{"formula": "rutile-structured TiO2 with 2 yttrium substituted for titanium and 1 missing oxygen atom per 8 formula units", "case": "lowest arrangement found, (110) film clamped to the lattice of RuO2, space group Cm, the ideal rutile cell's axes a ≤ b", "xc": "DFT-PBEsol", "remark": "not checked against measurements; the rutile cell may be better seen as another phase, as it has trigonal-prismatic sites; the rutile cell is partly reconstructed; for one orientation of the dopants", "cell volume per formula unit [Å3]": 34.66, "largest deviation of α, β or γ from 90° [°]": 13.0}